amorphous Ga-Zn oxide (Ga:Zn = 1:1), Zn atom (bonded to 4 O at 1.89 to 2.04 Å), defect-free, quenched sample 4
functional: r2SCAN meta-GGA
remark: such values missed their lab check; a learned potential made the glass
C_Q (e²qQ/h) of ⁶⁷Zn: 13.5 MHz
quadrupolar asymmetry parameter η_Q: 0.45

amorphous Ga-Zn oxide (Ga:Zn = 1:2), Zn atom (with a share of the trapped electrons; neighbours O at 1.94 and 1.94 Å; nearest metal Ga at 2.47 Å; 1.29 Å from the defect) at an O vacancy (charge 0; the missing O was bonded to 1 Ga and 2 Zn; nearest metals Zn at 1.3 Å, Ga at 1.6 Å, Zn at 2.2 Å, Zn at 3.4 Å and Ga at 3.4 Å)
functional: LAK on r2SCAN geometries
remark: such values missed their lab check; a learned potential made the glass
C_Q (e²qQ/h) of ⁶⁷Zn: 42.5 MHz
quadrupolar asymmetry parameter η_Q: 0.35

amorphous In-Zn oxide (In:Zn = 1:5), Zn atom (bonded to 4 O; 2.35 Å from the defect) at interstitial H (charge +1; as a hydroxyl; nearest metals Zn at 2.4 Å, Zn at 2.4 Å, Zn at 2.5 Å, In at 2.7 Å and Zn at 2.7 Å)
functional: r2SCAN meta-GGA
remark: such values missed their lab check; a learned potential made the glass
C_Q (e²qQ/h) of ⁶⁷Zn: 12.7 MHz
quadrupolar asymmetry parameter η_Q: 0.85

amorphous Ga-Zn oxide (Ga:Zn = 1:5), Zn atom (bonded to 4 O; 3.90 Å from the defect) at interstitial H (charge -1; as H on metal; nearest metals Zn at 1.7 Å, Zn at 1.7 Å, Ga at 2.9 Å, Zn at 3.2 Å and Zn at 3.2 Å)
functional: LAK on r2SCAN geometries
remark: such values missed their lab check; a learned potential made the glass; usually not the lowest form at this charge
C_Q (e²qQ/h) of ⁶⁷Zn: -15.0 MHz

amorphous ternary oxide containing indium and zinc in a mole ratio of 1 to 3, Zn atom (bonded to 4 O; 2.53 Å from the defect) at interstitial H (charge -1; as H on metal; nearest metals In at 1.8 Å, Zn at 2.5 Å, Zn at 2.6 Å, Zn at 2.7 Å and Zn at 3.2 Å)
functional: r2SCAN meta-GGA
remark: such values missed their lab check; a learned potential made the glass; usually not the lowest form at this charge
C_Q (e²qQ/h) of ⁶⁷Zn: -16.2 MHz
quadrupolar asymmetry parameter η_Q: 0.86

amorphous oxide with a metal composition of In:Ga:Zn = 2:1:3, Zn atom (bonded to 4 O; to 5 O without the defect; 2.94 Å from the defect) at an O vacancy holding one H (charge -1; as H on metal; the missing O was bonded to 2 In and 2 Zn; nearest metals In at 1.4 Å, In at 2.3 Å, Zn at 2.4 Å, Zn at 3.1 Å and Zn at 3.1 Å)
functional: LAK on r2SCAN geometries
remark: such values missed their lab check; a learned potential made the glass; it may ionize in a larger cell; metals trap two of the electrons, and in HSE06 such forms are almost never as stable as charge +1
C_Q (e²qQ/h) of ⁶⁷Zn: -17.1 MHz

amorphous oxide with a metal composition of In:Ga:Zn = 1:1:4, Zn atom (bonded to 4 O; 3.84 Å from the defect) at interstitial H (charge +1; as a hydroxyl; nearest metals Zn at 2.4 Å, Zn at 2.4 Å, Zn at 2.5 Å, Zn at 2.7 Å and In at 2.7 Å)
functional: r2SCAN meta-GGA
remark: such values missed their lab check; a learned potential made the glass
C_Q (e²qQ/h) of ⁶⁷Zn: -7.1 MHz
quadrupolar asymmetry parameter η_Q: 0.41

amorphous ternary oxide containing indium and zinc in a mole ratio of 1 to 2, Zn atom (bonded to 4 O at 1.94 to 2.02 Å), quenched sample no. 3, free of defects
functional: r2SCAN meta-GGA
remark: such values missed their lab check; a learned potential made the glass
C_Q (e²qQ/h) of ⁶⁷Zn: 16.3 MHz
quadrupolar asymmetry parameter η_Q: 0.72